Computed values

DFT-PBEsol gives Pt3Ni7 (space group Amm2) an energy of formation of -0.05 eV/atom. In experiments on Pt0.3Ni0.7 (alloy, Fm-3m), the formation enthalpy is -7.811 kJ/mol (298 K, solid solution, from solid Pt and Ni).

WC predicts that TaCr2Ga (space group P4/mmm) has an energy of formation of 0.01 eV/atom.

DFT-HSE06 predicts that NaInGa4Se8 (space group P-42m) (remark: doubtful: it includes the strain energy of another functional's geometry) has an energy of formation of -0.76 eV/atom.

mBEEF gives RuCoCu2Al6 (space group P3m1) (remark: doubtful: it includes the strain energy of another functional's geometry) an energy of formation of -0.47 eV/atom.

DFT (LDA) gives Cd2SnCuO4 (space group Imm2) (remark: doubtful: it includes the strain energy of another functional's geometry) an energy of formation of -1.08 eV/atom.

r2SCAN+rVV10 gives Ti4S6SeTe (space group P3m1) an energy of formation of -1.46 eV/atom.

DFT-r2SCAN gives Ni3Au2AgSb2 (space group Amm2) an energy of formation of 0.12 eV/atom.

DFT-r2SCAN predicts that MgCd4Zn2Te7 (space group Imm2) has an energy of formation of -0.62 eV/atom.